Computed values

Compound, Symmetry, System, Method, Curie-Weiss temperature ΘCW from force-theorem exchange parameters [K], Energy width of the spin-wave dispersion within the force-theorem approach [meV], Magnon velocity from the magnetic force theorem [km/s], experiment
Cr2S3 (chromium sesquisulfide), C2/m, transition: Néel, PBE force theorem, -103, 71, 10.9, "Cr2S3 (β, R-3): Curie-Weiss temperature = -636 K"